At the Meep, on r²SCAN level, cubic Cu7Ni in Fm-3m, no. 225 shows a contrast of the mask's dense lines of 94.1 % and a mask's difference in best focus between two pitches of 12.5 nm.
At the Meep, on r²SCAN level, Ti2Nb3Mo4 in P-3m1 shows a contrast of the mask's dense lines of 90.9 % and a mask's difference in best focus between two pitches of 14.3 nm.
According to Meep, on r²SCAN, orthorhombic In16Ni3Ca4 in Pmm2, no. 25 has a contrast of the mask's dense lines of 93.5 % and a mask's difference in best focus between two pitches of 17.6 nm.
According to Meep, on r²SCAN with the gap of HSE06, monoclinic NpCu2Sr2S5 in C2/m, no. 12 has a contrast of the mask's dense lines of 99.9 % and a mask's difference in best focus between two pitches of 9.5 nm.
At the Meep, on r²SCAN level, hexagonal RuMnAs in P-62m, no. 189 shows a contrast of the mask's dense lines of 96.7 % and a mask's difference in best focus between two pitches of 5.7 nm.
At the Meep, on r²SCAN level, cubic Laves phase Mg2La shows a contrast of the mask's dense lines of 95.4 % and a mask's difference in best focus between two pitches of 20.8 nm.
According to Meep, on r²SCAN, Mg2ZnAl3 in R-3m has a contrast of the mask's dense lines of 94.8 % and a mask's difference in best focus between two pitches of 20.2 nm.
According to Meep, on r²SCAN, hexagonal InPdTb in P-62m, no. 189 has a contrast of the mask's dense lines of 94.2 % and a mask's difference in best focus between two pitches of 11.6 nm.
According to Meep, on r²SCAN, DyZr2 in Cmcm has a contrast of the mask's dense lines of 93.2 % and a mask's difference in best focus between two pitches of 14.1 nm.
According to Meep, on r²SCAN, monoclinic Zr8Mg in C2/m, no. 12 has a contrast of the mask's dense lines of 93.0 % and a mask's difference in best focus between two pitches of 15.3 nm.
At the Meep, on r²SCAN level, orthorhombic Zn2PtMn in Pmmn, no. 59 shows a contrast of the mask's dense lines of 93.6 % and a mask's difference in best focus between two pitches of 9.5 nm.
At the Meep, on r²SCAN level, cubic W2Zr in Fd-3m, no. 227 shows a contrast of the mask's dense lines of 91.8 % and a mask's difference in best focus between two pitches of 8.5 nm.
At the Meep, on r²SCAN level, half-Heusler BiAuCa shows a contrast of the mask's dense lines of 92.7 % and a mask's difference in best focus between two pitches of 11.5 nm.
According to Meep, on r²SCAN, SrAs3 in C2/m has a contrast of the mask's dense lines of 93.6 % and a mask's difference in best focus between two pitches of 9.0 nm.
According to Meep, on r²SCAN, tetragonal Rh2Ru in I4/mmm, no. 139 has a contrast of the mask's dense lines of 92.5 % and a mask's difference in best focus between two pitches of 16.2 nm.
According to Meep, on r²SCAN, rammelsbergite (nickel diarsenide) in Pnnm, no. 58 has a contrast of the mask's dense lines of 93.6 % and a mask's difference in best focus between two pitches of 10.1 nm.